Simulation summary

rubidium potassium iridium oxide (Rb2K2IrO4) [C2/m] | r²SCAN | electron density of states mass: 14 m_e | effective density of conduction states at 300 K: 1.3e+21 per cm³ | distance to the next conduction band of its spin: 0.01 eV | hole mass: 19 m_e | hole density of states mass: 17 m_e | effective density of valence states at 300 K: 1.7e+21 per cm³
strontium plutonium bromide (SrPuBr4) [R-3m] | r²SCAN+rVV10 | electron density of states mass: 0.70 m_e | effective density of conduction states at 300 K: 1.5e+19 per cm³ | distance to the next conduction band of its spin: 0.48 eV | distance to the conduction bottom of the other spin: 0.45 eV | hole mass: 7.7 m_e | hole density of states mass: 6.1 m_e
CoSbS3 [Pnma] | r²SCAN | electron density of states mass: 1.8 m_e | effective density of conduction states at 300 K: 5.9e+19 per cm³ | distance to the next conduction band: 0.00 eV | hole mass: 0.74 m_e | hole density of states mass: 0.76 m_e | effective density of valence states at 300 K: 1.6e+19 per cm³
Fr2RbScBr6 [Fm-3m] | r²SCAN+rVV10 | electron density of states mass: 7.5 m_e | effective density of conduction states at 300 K: 5.1e+20 per cm³ | distance to the next conduction band: 0.00 eV | hole mass: 2.7 m_e | hole density of states mass: 9.2 m_e | effective density of valence states at 300 K: 7e+20 per cm³
PaCl4F [I4/m] | r²SCAN+rVV10 | electron density of states mass: 37 m_e | effective density of conduction states at 300 K: 5.6e+21 per cm³ | distance to the next conduction band: 0.17 eV | hole mass: 4.9 m_e | hole density of states mass: 8.4 m_e | effective density of valence states at 300 K: 6.1e+20 per cm³
KMgPO4 [P2_1/c] | r²SCAN | electron density of states mass: 0.52 m_e | effective density of conduction states at 300 K: 9.5e+18 per cm³ | distance to the next conduction band: 0.27 eV | hole density of states mass: 22 m_e | effective density of valence states at 300 K: 2.5e+21 per cm³ | distance to the next valence band: 0.00 eV
rubidium magnesium scandium oxide (RbMgScO3) [Cmcm] | r²SCAN | electron density of states mass: 0.93 m_e | effective density of conduction states at 300 K: 2.3e+19 per cm³ | distance to the next conduction band: 0.34 eV | hole mass: 1.8 m_e | hole density of states mass: 3.4 m_e | effective density of valence states at 300 K: 1.6e+20 per cm³
cesium copper arsenide (Cs2CuAs) [Cmcm] | r²SCAN+rVV10 | electron density of states mass: 0.70 m_e | effective density of conduction states at 300 K: 1.5e+19 per cm³ | distance to the next conduction band: 0.78 eV | hole mass: 1.6 m_e | hole density of states mass: 1.8 m_e | effective density of valence states at 300 K: 5.9e+19 per cm³
rubidium promethium uranium sulfide (Rb2Pm2US6) [C2/m] | r²SCAN+rVV10 | electron density of states mass: 12 m_e | effective density of conduction states at 300 K: 1e+21 per cm³ | distance to the next conduction band of its spin: 0.19 eV | hole density of states mass: 22 m_e | effective density of valence states at 300 K: 2.5e+21 per cm³ | distance to the next valence band of its spin: 0.00 eV
magnesium nickel oxide (Mg6NiO8) [Fm-3m] | r²SCAN+U | electron density of states mass: 2.2 m_e | effective density of conduction states at 300 K: 8.1e+19 per cm³ | distance to the next conduction band: 0.74 eV | hole mass: 3.8 m_e | hole density of states mass: 12 m_e | effective density of valence states at 300 K: 1.1e+21 per cm³
Sr6SbAs2P [P21/c] | r²SCAN+rVV10 | electron density of states mass: 0.22 m_e | effective density of conduction states at 300 K: 2.5e+18 per cm³ | distance to the next conduction band: 0.38 eV | hole mass: 2.9 m_e | hole density of states mass: 4.9 m_e | effective density of valence states at 300 K: 2.7e+20 per cm³
Na4TcN3 [Cc] | r²SCAN | electron density of states mass: 8.3 m_e | effective density of conduction states at 300 K: 6e+20 per cm³ | distance to the next conduction band: 0.00 eV | hole mass: 2.9 m_e | hole density of states mass: 6.8 m_e | effective density of valence states at 300 K: 4.5e+20 per cm³
Sr4Y3F17 [P1] | r²SCAN | electron density of states mass: 1.0 m_e | effective density of conduction states at 300 K: 2.6e+19 per cm³ | distance to the next conduction band: 0.61 eV | hole density of states mass: 29 m_e | effective density of valence states at 300 K: 3.8e+21 per cm³ | distance to the next valence band: 0.01 eV
BaPo(BO3)2 [R-3] | r²SCAN | electron density of states mass: 1.9 m_e | effective density of conduction states at 300 K: 6.7e+19 per cm³ | distance to the next conduction band: 1.10 eV | hole mass: 3.8 m_e | hole density of states mass: 13 m_e | effective density of valence states at 300 K: 1.2e+21 per cm³
silver molybdenum oxide (Ag4Mo5O17) [P-1] | r²SCAN | electron density of states mass: 4.8 m_e | effective density of conduction states at 300 K: 2.6e+20 per cm³ | distance to the next conduction band: 0.05 eV | hole mass: 2.9 m_e | hole density of states mass: 4.6 m_e | effective density of valence states at 300 K: 2.5e+20 per cm³
C6H4B2O4 [Pbca] | r²SCAN+rVV10 | electron density of states mass: 16 m_e | effective density of conduction states at 300 K: 1.6e+21 per cm³ | distance to the next conduction band: 0.00 eV | hole mass: 21 m_e | hole density of states mass: 24 m_e | effective density of valence states at 300 K: 2.9e+21 per cm³
bismuth iron oxide (BiFeO3) [R-3c] | r²SCAN+U | electron density of states mass: 0.73 m_e | effective density of conduction states at 300 K: 1.6e+19 per cm³ | distance to the next conduction band of its spin: 0.55 eV | hole mass: 1.7 m_e | hole density of states mass: 7.9 m_e | effective density of valence states at 300 K: 5.5e+20 per cm³
TlSc(SeO4)2 [C2/m] | r²SCAN | electron density of states mass: 1.2 m_e | effective density of conduction states at 300 K: 3.4e+19 per cm³ | distance to the next conduction band: 0.99 eV | hole mass: 3.7 m_e | hole density of states mass: 5.0 m_e | effective density of valence states at 300 K: 2.8e+20 per cm³
LuBi(BO3)2 [R-3] | r²SCAN | electron density of states mass: 2.5 m_e | effective density of conduction states at 300 K: 9.9e+19 per cm³ | distance to the next conduction band: 0.54 eV | hole mass: 2.1 m_e | hole density of states mass: 6.7 m_e | effective density of valence states at 300 K: 4.3e+20 per cm³
sodium indium tin selenide (Na2In2SnSe6) [C2/m] | r²SCAN+rVV10 | electron density of states mass: 0.79 m_e | effective density of conduction states at 300 K: 1.8e+19 per cm³ | distance to the next conduction band: 1.20 eV | hole mass: 0.77 m_e | hole density of states mass: 3.2 m_e | effective density of valence states at 300 K: 1.4e+20 per cm³
thallium molybdenum chloride (TlMoCl6) [R-3m] | r²SCAN+U+rVV10 | electron density of states mass: 7.7 m_e | effective density of conduction states at 300 K: 5.4e+20 per cm³ | distance to the next conduction band of its spin: 0.00 eV | distance to the conduction bottom of the other spin: 0.76 eV | hole mass: 1.5 m_e | hole density of states mass: 1.4 m_e
OsCl2F2 [Cmmm] | r²SCAN+rVV10 | electron density of states mass: 4.7 m_e | effective density of conduction states at 300 K: 2.6e+20 per cm³ | distance to the next conduction band of its spin: 0.12 eV | hole mass: 1.4 m_e | hole density of states mass: 5.9 m_e | effective density of valence states at 300 K: 3.6e+20 per cm³
CsTlTiCl6 [P312] | r²SCAN+rVV10 | electron density of states mass: 20 m_e | effective density of conduction states at 300 K: 2.2e+21 per cm³ | distance to the next conduction band: 0.00 eV | hole mass: 6.2 m_e | hole density of states mass: 6.7 m_e | effective density of valence states at 300 K: 4.4e+20 per cm³
NaLiBaGeS4 [I-4] | r²SCAN | electron density of states mass: 0.54 m_e | effective density of conduction states at 300 K: 9.9e+18 per cm³ | distance to the next conduction band: 1.97 eV | hole mass: 1.6 m_e | hole density of states mass: 1.6 m_e | effective density of valence states at 300 K: 4.9e+19 per cm³